First-principles data

crystal; symmetry; system; observed; method; result
PbGe10C3; Imm2; -; -; PET-MAD-S 1.6 (machine-learned potential); atomic volume 19.2 A^3/atom
Sc4Al3Ge; Pmm2; -; -; r2SCAN; atomic volume 20.5 A^3/atom
SrCa3Po4; Pm-3m; -; -; PBEsol; E_f -1.39 eV atom⁻¹
PtCuPTe2; Cmc21; -; -; r2SCAN-L; atomic volume 21.9 A^3/atom
La2Te2HF; P-6m2; -; -; BLYP; E_f -2.07 eV atom⁻¹
MgZn5Se2Te4; P3m1; -; -; r2SCAN; atomic volume 27.4 A^3/atom
zirconium iron selenide (Zr3FeSe6); R-3; -; -; r2SCAN; atomic volume 22.6 A^3/atom
mercury selenide (HgSe); P63/mmc; -; HgSe (α, F-43m): formation enthalpy = -58 kJ/mol (298 K, average of high-temperature measurements, third law vapour pressure); r2SCAN; E_f -0.13 eV atom⁻¹
Mn2IrCo2PtAl2; P-4m2; -; -; HSEsol; magnetic moment 1.26 μB per atom
Mn-Co-Pb compound MnCo2Pb; Fm-3m; -; -; OFR2; E_f 0.19 eV atom⁻¹
B1 BeO; -; -; -; rMGGAC; hole effective mass m_h* harmonically averaged over directions 0.974 mₑ
Cd3ZnSe4; P-43m; on the lattice of Cd3ZnS4; -; PBEsol; "average nearest-neighbour interatomic distance 2.410 Å; mean distance d_avg of the 4 nearest atoms from the Se site 2.475 Å"
W-Au compound W3Au; Pm-3n; [111] axis strained uniaxially by +0.8%; -; r2SCAN; atomic volume 16.0 A^3/atom
WSn2S4Se2; P-6m2; -; -; r2SCAN+D3(BJ); E_f -0.33 eV atom⁻¹
Pd-Sn compound PdSn3; Pmmn; under biaxial strain of -0.5% in the (001) plane; -; r2SCAN; "E(ε) − E(0) 0.432 meV/atom; average in-plane stress (tensile positive) -0.453 GPa"
hcp Kr; P63/mmc; at 1.5 GPa; Kr (fcc, Fm-3m) at ambient pressure: bulk modulus = 3.61 GPa (low temperature); r2SCAN+D3(BJ); bulk elastic modulus 12 GPa